DFT results

* LaCl3(10-10), reaction La(CH3)3* → La vacancy + La(CH3)3(g) at a top La atom (originally bonded to 8 Cl), 1.96 nm² cell: rev-vdW-DF2//r2SCAN+rVV10 (remark: not checked against measurements) energy cost of releasing the etch product from the surface into the gas phase 3.48 eV
* 4H-carborundum, iridium at the silicon position, 4H polytype, hexagonal (h) Si site, charge +1, no free-carrier scattering, 1e20 defects/cm³: PBEsol (partly with r2SCAN force constants) + T-matrix and Boltzmann transport (remark: the same calculation in r2SCAN missed its lab check on dopants that give free carriers; from a small supercell, whose images affect the defect strongly; the force constants are rough) average defect scattering rate of 2 THz phonons from mass contrast alone 4.8 ns⁻¹, average defect scattering rate of 3 THz phonons from mass contrast alone 71 ns⁻¹, average defect scattering rate of 4 THz phonons from mass contrast alone 780 ns⁻¹, average defect scattering rate of 6 THz phonons from mass contrast alone 110 ns⁻¹, average defect scattering rate of 8 THz phonons from mass contrast alone 60 ns⁻¹, average defect scattering rate of 12 THz phonons from mass contrast alone 67 ns⁻¹
* the reaction cyclo[C(CH2CH3)CH2CH2CH2CH2]* → cyclo[C(CH2CH3)CH2CH2CH2CH]* + H* on Ir(111): r2SCAN+rVV10//rev-vdW-DF2 (remark: the same calculation in rev-vdW-DF2 missed its lab check) E_TS − E_IS, with the adsorbed reactant as initial state 0.27 eV
* Mg-Ti co-doped h-BN-like AlN (16.7% Mg, 16.7% Ti of cation sites), constrained to be planar, stress-free, one quasi-random Al32Mg8Ti8N48 cell: DFT (PBEsol) (remark: not checked against measurements) ΔE vs. wurtzite (B4) 45.2 meV per formula unit
* non-crystalline SiO2 with free OH at an areal density of 1.4 nm⁻², etch step (*O)3SiF + HF(g) + HF(g) → (*O)2SiF2 + *OH + HF(g) (HF breaking the Si-O back bond, with a second HF as the proton's relay), at the Si that starts bonded to F at 1.58, O at 1.63, O at 1.63 and O at 1.65 Å, whose 1.65 Å bond breaks, 1.45 nm² cell: HSE06-D3(BJ)//r2SCAN+rVV10 (remark: one patch of a glass that a learned potential made; one site of one small amorphous model; other bonds change too; the surface is metastable, as it has a lower form) theoretical thin-slab band gap including surface states at the transition state 6.63 eV, theoretical HOMO–LUMO gap of the thin slab after the step (including surface states, any gaseous product removed) 6.97 eV, highest occupied energy level of the slab relative to vacuum after the reaction step and removal of any gaseous product -8.77 eV, E_LUMO − E_vac of the slab (after the step, any gaseous product desorbed) -1.80 eV
* indium gallium zinc oxide (InGaZnO4) [No. 10], oxygen interstitial, with its cations ordered, in its lowest form at each charge: DFT (r2SCAN) (remark: not checked against measurements) relaxation volume for q = -2, E_F at the VBM 5.1 Å³, trace of the relaxation volume tensor for q = -2, E_F at the CBM -1.2 Å³, slope of defect formation energy vs. (001) biaxial tensile strain, charge state -2, Fermi level at VBM -264 meV/%, formation energy change per unit tensile strain under [100] uniaxial stress, q = -2, E_F at the valence band maximum -50 meV/%
* YAG (yttrium aluminium garnet), magnesium at the yttrium position, in the growth that favours it most, with chemical potentials relative to the elements of -4.85 eV for Mg and -8.19 eV for Y: r2SCAN with HSE06 band edges (remark: not checked against measurements) formation energy E_f of the defect with charge +1 for a Fermi level at the top of the valence band 2.13 eV, formation energy E_f of the defect with charge -1 for a Fermi level at the top of the valence band 3.89 eV, formation energy with the Fermi level at midgap 0.76 eV
* gaseous Bi(OH)2, name: dihydroxobismuth: r2SCAN-D4//ωB97X-D3(BJ) (remark: not checked against measurements) vertical IE 7.87 eV, adiabatic ionization energy (AIE) 7.51 eV, vertical electron affinity 0.94 eV, AEA 1.24 eV, negative-ion vertical detachment energy 1.36 eV
* bare W(110), full inhibitor layer of 1-hexyne (bound by BuCCH → C6H9* + ½ H2), 1.48 nm² cell, 5.4 molecules per nm²: optB88-vdW//r2SCAN+rVV10 (remark: r2SCAN+rVV10 missed its lab check on layers' densities and losses; the full layer's count is a toss-up) total reaction energy of the layer divided by its number of molecules -3.51 eV, reaction energy for reinstating the most weakly bound molecule in the layer -2.49 eV
* amorphous indium gallium zinc oxide with an atomic ratio of In:Ga:Zn = 2:1:3, H atom (of a hydroxyl; nearest O at 0.974 and 2.93 Å; its O has Zn at 2.23 Å (which has 4 O), Zn at 2.28 Å (5 O), In at 2.35 Å (6 O), In at 2.44 Å (6 O)) at interstitial H (charge -1; as a hydroxyl; nearest metals Zn at 2.5 Å, Zn at 2.6 Å, In at 2.7 Å, In at 2.9 Å and Zn at 2.9 Å): DFT (r2SCAN) (remark: such values missed their lab check, which had only other elements; a learned potential made the glass; it may ionize in a larger cell; metals trap two of the electrons, and in HSE06 such forms are almost never as stable as charge +1) ²H QCC (C_Q) 0.283 MHz, EFG asymmetry parameter η 0.02
* the gas-phase ion-pair formation e⁻ + nPrCOOH → CH3CH2CH2CO⁺ + OH⁻ + e⁻, parent molecule: butyric acid: PBE0-D3(BJ)//ωB97X-D3(BJ) (remark: not checked against measurements) thermodynamic threshold (T = 0 K) 9.72 eV
* wurtzite AlN alloyed with Mg and Si at 8.33% and 8.33% of the cation sites, respectively, (0001) film at 0% biaxial strain, one quasi-random Al40Mg4Si4N48 cell: DFT (PBEsol) (remark: the same calculation in r2SCAN+rVV10 missed its lab check) kt2 (electromechanical coupling) 7.7 %
* Cu(111)-supported Ni2 cluster, lowest form found, unreacted with the surface: r2SCAN+rVV10 (remark: this method missed its lab check) E_b/n relative to isolated adatoms (positive = attractive) 0.23 eV, adatom detachment energy (one atom, final state an isolated adatom) 0.46 eV, E_f/atom, referenced to the bulk metal 1.48 eV, average binding energy per atom of the supported cluster, free-atom reference (positive = bound) 3.36 eV
* amorphous In-Ga oxide (In:Ga = 1:1), In atom (bonded to 6 O; to 5 O without the defect; 2.72 Å from the defect) at interstitial H (charge +1; as a hydroxyl; nearest metals In at 2.7 Å, In at 2.7 Å, In at 2.7 Å, Ga at 3.0 Å and In at 3.3 Å): DFT (r2SCAN) (remark: such values missed their lab check, which had only other elements; a learned potential made the glass; the sign means little, as η is near 1) quadrupole coupling constant C_Q of ¹¹⁵In 171 MHz, EFG asymmetry parameter η 0.98
* adlayer of CH3O on the Al-terminated (100) surface of RuAl, 1.07 nm² cell: optB88-vdW//rev-vdW-DF2 (remark: not checked against measurements) average formation energy per adsorbate at a coverage of 0.9 nm⁻², relative to gas-phase CH4, H2O and H2 -0.49 eV, average formation energy per adsorbate at a coverage of 2.8 nm⁻², relative to gas-phase CH4, H2O and H2 -0.52 eV, average formation energy per adsorbate at a coverage of 5.6 nm⁻², relative to gas-phase CH4, H2O and H2 -0.50 eV, average formation energy per adsorbate at a coverage of 7.4 nm⁻², relative to gas-phase CH4, H2O and H2 -0.45 eV, average formation energy per adsorbate at a coverage of 8.4 nm⁻², relative to gas-phase CH4, H2O and H2 -0.40 eV, average formation energy per adsorbate at a coverage of 11.2 nm⁻², relative to gas-phase CH4, H2O and H2 -0.01 eV
* gas-phase DI channel e⁻ + TaHCl4 → 2e⁻ + TaCl4⁺ + H: ωB97M-V//ωB97X-D3(BJ) (remark: not checked against measurements) thermodynamic threshold (T = 0 K) 9.65 eV
* gas-phase protolysis Al(CH3CH(CH3)O)(CH3)2 + HCOOH → Al(HCOO)(CH3)2 + CH3CH(CH3)OH: ωB97M-V//ωB97X-D3(BJ) molar reaction enthalpy Δ_rH at T = 298 K -66.9 kJ mol⁻¹, Gibbs free energy of reaction at 100 °C and 1 bar -59.8 kJ mol⁻¹, Gibbs free energy of reaction at 200 °C and 1 bar -59.1 kJ mol⁻¹, Gibbs free energy of reaction at 300 °C and 1 bar -58.7 kJ mol⁻¹, Gibbs free energy of reaction at 400 °C and 1 bar -58.4 kJ mol⁻¹
* SiH2(NHtBu)2 adsorbed on a free sheet of graphene, coverage 0.77 per nm², intact: r2SCAN+rVV10 (remark: not checked against measurements) electronic adsorption energy ΔE_ads, exothermic negative -0.65 eV
* clean Ru(0001) surface, reaction Ru(chd)(CO)3 → Ru(chd)(CO)2* + CO* (Ru(chd)(CO)3 = tricarbonyl(1,3-cyclohexadiene)ruthenium), 1.01 nm² cell: RPBE//r2SCAN+rVV10 (remark: r2SCAN+rVV10 missed its lab check on barriers) transition-state energy relative to the adsorbed state 0.10 eV, ΔE‡ relative to the separated reactants -0.93 eV
* CoSi2 [Fm-3m], off-center O on Co's site: DFT (r2SCAN) (remark: not checked against measurements) formation energy relative to the most stable O site in the extreme Co-rich limit, where a native defect has zero formation energy 0.21 eV, formation energy relative to the most stable O site in the extreme Si-rich limit, where a native defect has zero formation energy 0.00 eV, defect formation energy relative to the lowest-energy O site, with chemical potentials halfway between their extremes 0.00 eV
* Mo [Im-3m], free-standing 0.75 nm diameter [100] nanowire, 9 atoms per repeat: RPBE on rescaled r2SCAN geometries (remark: functionals differ widely on its moments) highest atom-resolved magnetic moment 0.00 μ_B
* monoclinic (P21/c) ZrO2 with La on 12.5% of cation sites and F on 6.25% of anion sites, stress-free, one quasi-random Zr28La4O60F4 cell: DFT (r2SCAN) (remark: not checked against measurements) energy referenced to the polar Pca21 structure -26.8 meV per formula unit
* Zr(NMe2)4 adsorbed on amorphous Al2O3 with 7.2 OH per nm², coverage 0.45 per nm², reacted: ZrC8H25N4 (with H from the surface, on O): rev-vdW-DF2//r2SCAN+rVV10 (remark: not checked against measurements; one small patch, and a learned potential made the glass; the surface is metastable, as it has a lower form; other products may be lower) reactive adsorption energy relative to the gas-phase molecule (negative = exothermic) -2.46 eV
* antipolar orthorhombic (Pbca) Hf0.5Zr0.5O2 with Y on 6.25% of the cation sites and compensating vacancies on 1.56% of the O sites, clamped to the polar phase's (001) plane at -2% biaxial strain, in its own lowest orientation, one quasi-random Hf15Zr15Y2O63 cell: HSE06 on r2SCAN+rVV10 geometries (remark: not checked against measurements) energy of the highest filled state with respect to the polar Pca2_1 film's, with the anions as the alignment reference -0.15 eV, conduction-band offset relative to the polar Pca21 film (anion-aligned) 0.01 eV
* polar orthorhombic (Pca21) ZrO2 with La on 6.25% of the cation sites and Ta on 6.25% of the cation sites, stress-free, one quasi-random Zr28La2Ta2O64 cell: DFT-LDA (remark: not checked against measurements) VRH bulk modulus 216 GPa, Hill-averaged shear modulus 102 GPa
* diamond cubic elemental silicon, substitutional gold dopant, charge +1, spin 1, about Cs symmetry, nucleus: Si with 4 Si at 2.35 to 2.36 Å, 5.94 Å from the atom with the most spin, mean of 2 alike: hybrid DFT (HSE06) (remark: the ground state is unsure; the isotropic part lacks core polarization) ²⁹Si a_iso -8.95 MHz, axial spin-dipolar term b of the ²⁹Si A-tensor (A∥ = a_iso + 2b) -2.41 MHz
* gaseous Ru(tfac)2, tfac: trifluoroacetylacetonato: PBE0-D3(BJ) central-atom-to-ligand Ru-O distance 1.997 Å, intrinsic atomic orbital partial charge on the central ruthenium 1.02 e, Q_Bader of the central Ru 1.30 e
* amorphous indium gallium zinc oxide with an atomic ratio of In:Ga:Zn = 4:2:3, O atom (bonded to 4 Zn at 1.91 to 2.15 Å), defect-free, quenched sample 5: DFT (r2SCAN) (remark: such values missed their lab check; a learned potential made the glass; the sign means little, as η is near 1) ¹⁷O quadrupole coupling constant (C_Q) 2.42 MHz, EFG asymmetry parameter η 0.94
* OH/NH-covered β-Si3N4(0001), with 6.0 OH nm⁻² and 6.0 NH nm⁻², reaction O-H* + Ru(acac)2(CO)2 → O-Ru(acac)(CO)2* + Hacac (Ru(acac)2(CO)2 = bis(acetylacetonato)dicarbonylruthenium), 1.50 nm² cell: ωB97M-V//r2SCAN+rVV10 (remark: not checked against measurements; the slab has a lower form) reaction energy from the separated reactants to the adsorbed products -0.30 eV, reaction energy to the fully separated products, referenced to the separated reactants 0.85 eV, ΔE_r for non-interacting reactants going to non-interacting products, with the surface annealed 0.43 eV, desorption energy E_des of the gas-phase product 1.15 eV
* HF-induced cleavage of the Si–H bond in a Si(OSiH3)3-H cluster representing native silicon oxide in water, 3 further explicit waters, etchant at 1 mol/L, associative path: ωB97M-V/SMD//B3LYP-D4 (remark: this method missed its lab check; the change with temperature is unreliable) free energy of activation ΔG_act (80 °C, max. rise from reactants or any prior minimum) 94.2 kJ mol⁻¹, log₁₀(k_TST/s⁻¹) per bond (80 °C, [etchant] = 1 M) -1.1
* F-terminated bixbyite In2O3(111) (3.4 F nm⁻²), reaction In* + 3 F* + 2 Hacac(g) → In vacancy + InF(acac)2(g) + 2 HF(g) at a top In atom (originally bonded to 3 O and 3 F), 1.78 nm² cell: r2SCAN+rVV10 (remark: this method missed its lab check on which materials etch) overall reaction energy per removed atom 5.30 eV
* gaseous CH3SiH2CH2SiH2NH2: ωB97X-D3(BJ) permanent dipole moment 0.89 D